[rev-vdW-DF2//r2SCAN+rVV10] amorphous SiO2 with 4.1 OH per 100 Å² of surface, reaction O-H* + Al(iBu)3 → O-Al(iBu)2* + isobutane (Al(iBu)3 = triisobutylaluminium), 1.45 nm² of surface per supercell (remark: r2SCAN+rVV10 missed its lab check on barriers; one patch of a glass that a learned potential made; the adsorbed and transition states count from slightly different forms of the surface; the reference surface relaxed to a lower form; the slab has a lower form): surface reaction barrier starting from the adsorbed state = 0.38 eV
[ωB97M-V//r2SCAN+rVV10] hydroxylated monoclinic-phase HfO2 (-111), OH site density 2.3 per nm² terminal plus 2.3 per nm² bridging, reaction O-H* + Ti(OiPr)4 → O-Ti(OiPr)3* + iPrOH (first ligand exchange), slab model with a 1.31 nm² lateral cell (remark: r2SCAN+rVV10 missed its lab check on barriers): barrier height referenced to the adsorbed state = 0.81 eV, saddle-point energy relative to the separated reactants = -2.72 eV, energy barrier of the reverse surface reaction, from adsorbed products = 0.22 eV
[RPBE//r2SCAN+rVV10] TiN(111) covered by a complete O layer continuing the N sublattice, with H on one third of the O atoms, reaction O-H* + HfI4 → O-HfI3* + HI, 0.93 nm² of surface per supercell (remark: r2SCAN+rVV10 missed its lab check on barriers): surface reaction barrier starting from the adsorbed state = 0.81 eV, E_TS − E(separated reactants) = 1.21 eV
[HSE06-D3(BJ)//r2SCAN+rVV10 with a ωB97M-V cluster correction] Cl-covered Si(001)-2×1 with rebonded SB steps, reaction SiH2(g) + Cl* → SiH2Cl* (insertion in a surface bond) at a surface Si atom that is rebonded to a step, 4.73 nm² cell (remark: not checked against measurements; a higher saddle may lie on the way): barrier height referenced to the adsorbed state = 1.13 eV
[rev-vdW-DF2//r2SCAN+rVV10] amorphous Al2O3 with 7.2 OH per 100 Å² of surface, reaction Mo(C6H6)2 → Mo(C6H6)* + C6H6 at a full inhibitor layer of acetylacetone (enol) (bound by Hacac + OH* → C5H7O2* + H2O; 3.6 per nm²), less one molecule per cell,, 1.11 nm² of surface per supercell (remark: not checked against measurements; a lower path may exist; from a constrained structure, not a true saddle; one patch of a glass that a learned potential made; the constraint may raise the top; the slab has a lower form; the true top may be higher): surface reaction barrier starting from the adsorbed state = 2.52 eV
[r2SCAN+rVV10] clean germanium (001) surface with a 2×1 reconstruction, reaction SiH2Cl2(g) → SiHCl2* + H* (dissociative adsorption; SiHCl2 goes to the Ge atom and H to the Si atom) at the two atoms of one dimer (bare Ge and bare Si), slab model with a 2.56 nm² lateral cell (remark: this method missed its lab check on barriers): barrier height referenced to the adsorbed state = 0.47 eV, saddle-point energy relative to the separated reactants = -0.06 eV, ΔE‡_rev = 2.01 eV, energetic span of the reaction path (largest rise from any state to a later one) = 0.47 eV
[RPBE//r2SCAN+rVV10] clean Ru(0001) surface, reaction APTES → C9H22NO3Si* + H* (by C-H scission; APTES = (3-aminopropyl)triethoxysilane), 1.01 nm² of surface per supercell (remark: r2SCAN+rVV10 missed its lab check on barriers; crowded by its periodic images): surface reaction barrier starting from the adsorbed state = 0.69 eV, E_TS − E(separated reactants) = 1.34 eV
[RPBE//r2SCAN+rVV10] Ge(111), with one H on each top Ge atom, etch step (*Ge)3GeF + H2O(g) → (*Ge)2GeF(OH) + *GeH (H2O breaking the Ge-Ge back bond), 1.25 nm² cell (remark: r2SCAN+rVV10 missed its lab check on barriers): E_act (adsorbed reactants → TS) = 2.23 eV, relative TS energy (separated reactants = 0) = 2.18 eV, backward activation energy E_a,b = 1.09 eV
[RPBE//r2SCAN+rVV10] amorphous InGaZnO4 with 6.9×10¹⁴ OH/cm², reaction O-SiHCl2* + H2O → O-SiHCl(OH)* + HCl (co-reactant's ligand exchange; following O-H* + SiHCl3 → O-SiHCl2* + HCl; the grafted Si is bonded to one O of the surface), slab model with a 1.16 nm² lateral cell (remark: r2SCAN+rVV10 missed its lab check on barriers; a higher saddle may lie on the way; a lower path may exist; one patch of a glass that a learned potential made; the saddle covers only part of the step): barrier height referenced to the adsorbed state = 1.40 eV, saddle-point energy relative to the separated reactants = 1.11 eV, energy barrier of the reverse surface reaction, from adsorbed products = 1.11 eV
[r2SCAN on r2SCAN+rVV10 geometries] a-Si:H with 10 at.% H (H12Si108 model), reaction Si-Si + NH3 → Si-NH2 + H-Si of one molecule with one Si-Si bond, averaged over 3 representative bonds (remark: barely checked against measurements; a learned potential made the glass; probably about 0.2 eV too low, to judge by coupled cluster on molecules; many such bonds gave no path; at some sites a higher saddle may lie on the way; at some sites it includes the molecule's move from another atom, where it may react more easily): barrier height from the molecule's lowest-energy configuration adjacent to the bond = 2.58 eV
[r2SCAN+rVV10] otherwise H-covered Si(001)-2×1, with one Sn atom in the nearest like top site that isn't bonded to the site, reaction SiH2Cl2(g) → SiH2Cl* + Cl* (dissociative adsorption) at the two atoms of one dimer (bare Si and bare Si), 2.36 nm² cell (remark: this method missed its lab check on barriers): barrier height referenced to the adsorbed state = 0.05 eV, saddle-point energy relative to the separated reactants = -0.35 eV, ΔE‡_rev = 2.07 eV, energetic span of the reaction path (largest rise from any state to a later one) = 0.05 eV
[RPBE//r2SCAN+rVV10] bare Cu(100), reaction BuSH → SH* + C4H9* (BuSH = butanethiol), 1.01 nm² cell (remark: r2SCAN+rVV10 missed its lab check on barriers): surface reaction barrier starting from the adsorbed state = 1.05 eV, E_TS − E(separated reactants) = 1.16 eV
[rev-vdW-DF2//r2SCAN+rVV10] AlN(0001), with three F for every four top Al atoms, etch step *AlF + *N + HF(g) + H2O(g) → *AlF-F + *N-H + H2O(g) (HF splitting its H-F bond over AlF and N, with H2O as the proton's relay), initial-state bond distances from one N at the site to Al: 1.91, 1.93, 1.94 and 1.95 Å, surface cell of 1.00 nm² (remark: not checked against measurements; a higher saddle may lie on the way; a lower path may exist; other bonds change too; the polar slab has an unscreened field; the saddle covers only a later part of the step): E_act (adsorbed reactants → TS) = 2.49 eV, relative TS energy (separated reactants = 0) = -0.89 eV